First-principles data

BaZn2Al2 (I4/mmm), (101) surface, ending in half a plane of Ba over Al by r2SCAN -> work function 2.32 eV